DFT results

When an O atom (bonded to 1 In, 1 Ga and 2 Zn; 3.92 Å from the defect) at an O vacancy holding one H (charge +1; as H on metal; the missing O was bonded to 1 In, 2 Ga and 1 Zn; nearest metals Zn at 2.0 Å, Ga at 2.2 Å, In at 2.3 Å, Zn at 3.3 Å and Ga at 3.4 Å) in InGaZnO4 in the amorphous state is calculated with LAK on r2SCAN geometries (remark: such values missed their lab check; a learned potential made the glass; includes a lasting rearrangement of the glass), the ¹⁷O QCC (C_Q) is 1.91 MHz.